DFT results

oxygen vacancy near the a-HfO₂/a-InGa₃Zn₂O₈ interface, 1.4 Å into the amorphous InGa3Zn2O8 from interface 1, total charge +2, reaction: H in the O vacancy + H on a nearby anion → the vacancy + H2 / r2SCAN + transition-state theory with a kT/h prefactor (remark: one path at one site in one model; not checked against measurements) / log10 of the zero-point-corrected forward rate per second (at 125 °C) 5.2 / log10 of the zero-point-corrected forward rate per second (at 400 °C) 8.6 / log10 of the zero-point-corrected reverse rate per second (at 125 °C) 4.4 / log10 of the zero-point-corrected reverse rate per second (at 400 °C) 8.1
loss of one H atom from adsorbed H₂O to the Rh(111) surface, leaving OH* and H*, at a chlorine precoverage of 7.0 atoms per nm², in-plane cell area 1.01 nm² / RPBE//rev-vdW-DF2 / activation barrier from the adsorbed reactant 1.63 eV / reverse activation barrier from the separately adsorbed products 0.49 eV / energy of the transition state relative to the gas-phase reactant 1.55 eV / energy of the transition state less that on the clean surface, both relative to the gas 0.62 eV
the reaction W(CO)6* → W(CO)5* + CO* on W(110) / harmonic transition-state theory on r2SCAN+rVV10//rev-vdW-DF2 (remark: the same calculation in rev-vdW-DF2 missed its lab check on barriers; the path may rise further; only an estimate, as no saddle converged) / log10 of the forward rate constant in s⁻¹ (200 °C) 8.6 / log10 of the forward rate constant in s⁻¹ (300 °C) 9.1 / log10 of the forward rate constant in s⁻¹ (400 °C) 9.5 / log10 of the backward rate constant in s⁻¹ (300 °C, per site at unit coverages) -47.3 / log10 of the reaction probability per collision from the gas (300 °C) -3.4
single interstitial Ta atom in a-TiN, initial guess: largest voids, structure relaxed, mean across sites / PBEsol on r2SCAN geometries (remark: not checked against measurements; a learned potential made the glass) / solution energy (against bulk Ta) -0.58 eV
diamond cubic Si (space group Fd-3m), Te on Si's site, in its lowest form at each charge / HSE06 / transition level above valence band (+2/+1) 0.72 eV / pressure coefficient of the transition level's height above the valence band (+2/+1) -7 meV/GPa / pressure coefficient of the transition level's depth below the conduction band (+2/+1) -10 meV/GPa [expt.: Si (Fd-3m): defect level above the valence band = 0.73 eV (for Te, double donor, Te+/Te2+ (A-center), optical threshold, approximate, photo-ESR)]
surface-chlorinated monoclinic HfO₂(1̄11) (Cl coverage: 9.2 atoms/nm²), reaction Hf* + 4 Cl* + HI(g) → Hf vacancy + HfCl3I(g) + HCl(g) at a top Hf atom (originally bonded to 4 O and 3 Cl), surface area of 1.31 nm² per cell / RPBE//r2SCAN+rVV10 (remark: r2SCAN+rVV10 missed its lab check on which materials etch; includes the strain of a crowded layer; may include a rearrangement of the surface) / overall reaction energy per atom removed -2.29 eV
gas-phase dissociative ionization e⁻ + CF2CFCF2 → CF2=C=CF2 + F⁺ + 2 e⁻, parent molecule: pentafluoroallyl radical / PBE0-D3(BJ)//ωB97X-D3(BJ) (remark: not checked against measurements) / thermochemical threshold energy at 0 K 20.28 eV
gas-phase reaction HfCl3(NMe2) → HfCl2(NMe2) + Cl / PBE0-D3(BJ) / Hf-Cl distance to the leaving ligand in the reactant 2.333 Å / total Wiberg-Mayer bond order to the leaving ligand 0.98 / relaxed force constant of the bond that breaks 235 N/m / Bader charge on the leaving ligand in the reactant -0.65 e / electronic dissociation energy to unrelaxed fragments 538 kJ/mol